DFT results

At the DFT-PBEsol level, barium strontium gold oxide (Ba3SrAu2O) (Cmmm, #65) shows a cell volume per atom of 31.2 Å^3/atom.
At the WC level, lithium hafnium cobalt germanide (LiHfCoGe) (F-43m, #216) shows an E_f of -0.54 eV/atom.
At the MACE-MPA-0+D3(BJ) (machine-learned potential) level, CaAl2SnO6 (P-3m1) shows an E_f of -2.66 eV/atom.
According to DFT-PBEsol, indium gallium aluminum phosphide (InGa2Al3P6) (P3m1, #156) has a cell volume per atom of 21.1 Å^3/atom.
According to DFT (r2SCAN), GST124 (GeSb2Te4) (R-3m, #166) (+4.5% biaxial strain in the (0001) plane, other dimensions held) has a ⟨d_NN⟩ of 3.070 Å, a minimum first-shell distance around Sb of 3.080 Å and a maximum first-shell Sb–neighbour separation r_max of 3.308 Å.
At the SG4 level, chalcopyrite zinc tin phosphide shows a cell volume per atom of 22.2 Å^3/atom.
According to DFT-PBEsol, tin gallium fluoride (SnGaF5) (C2/c, #15) has an E_f of -2.46 eV/atom.
At the hybrid DFT (HSE06) level, strontium calcium tin oxide (Sr2CaSn3O9) (Pm, #6) shows a theoretical direct gap E_g,dir of 3.800 eV.
According to WC, intermetallic Fe7Al (I4/mmm, #139) has a density of states within about 0.2 eV of the Fermi energy of 1.037 states/eV per atom, a spin polarization P close to the Fermi level of 4.45 % and a maximum site-projected spin moment of 2.282 μ_B.
According to vdW-DF-C09, Zn4Hg3Se3Te4 (R3m) (remark: doubtful: it includes the strain energy of another functional's geometry) has an E_f of -0.25 eV/atom.
At the vdW-DF-C09 level, C18H14N2S4 (P21/c, #14) (+0.5% biaxial strain in the (100) plane) (remark: doubtful) shows an electron effective mass m* of 3.52 m0.
At the vdW-DF-C09 level, ordered Mg0.25Hg0.5Zn0.25Te (I-4, #82) shows a bulk modulus B_0 of 49 GPa.